{"formula": "ordered Mg3In0.8Ga0.2", "sg": "P4/mmm, tetragonal", "xc": "r2SCAN meta-GGA", "Re(ε) at 633 nm": -28, "Im(ε) at 633 nm": 17}
{"formula": "Nb2Co3Rh3", "sg": "Pmmm, orthorhombic", "xc": "r2SCAN meta-GGA", "Re(ε) at 633 nm": 14, "Im(ε) at 633 nm": 50}
{"formula": "Ba5SrIn3", "sg": "P63/mcm, hexagonal", "xc": "r2SCAN meta-GGA", "Re(ε) at 633 nm": -3.2, "Im(ε) at 633 nm": 12}
{"formula": "GaAl14Ge", "sg": "Amm2, orthorhombic", "xc": "r2SCAN meta-GGA", "Re(ε) at 633 nm": -62, "Im(ε) at 633 nm": 23}
{"formula": "Y2PdCu", "sg": "P4/mmm", "xc": "r2SCAN meta-GGA", "Re(ε) at 633 nm": -4.3, "Im(ε) at 633 nm": 7.2}
{"formula": "LaNiPd2Ga4", "sg": "R-3m, rhombohedral", "xc": "r2SCAN meta-GGA", "Re(ε) at 633 nm": -0.98, "Im(ε) at 633 nm": 15}
{"formula": "YNb6Sn6", "sg": "P6/mmm, hexagonal", "xc": "r2SCAN meta-GGA", "Re(ε) at 633 nm": 2.1, "Im(ε) at 633 nm": 19}
{"formula": "CaZn10In", "sg": "Pmmm, orthorhombic", "xc": "r2SCAN meta-GGA", "Re(ε) at 633 nm": -22, "Im(ε) at 633 nm": 24}
{"formula": "Zr2Ru5InSi2", "sg": "P4/mbm, tetragonal", "xc": "r2SCAN meta-GGA", "Re(ε) at 633 nm": 13, "Im(ε) at 633 nm": 23}
{"formula": "Mg3Ag4Sn2", "sg": "C2/m, monoclinic", "xc": "r2SCAN meta-GGA", "Re(ε) at 633 nm": -6.6, "Im(ε) at 633 nm": 26}
{"formula": "SrLaMg2Ni", "sg": "P4/mmm, tetragonal", "xc": "r2SCAN meta-GGA", "Re(ε) at 633 nm": 1.4, "Im(ε) at 633 nm": 13}
{"formula": "La3Pd2Cu", "sg": "P4/mmm", "xc": "r2SCAN meta-GGA", "Re(ε) at 633 nm": 3.5, "Im(ε) at 633 nm": 16}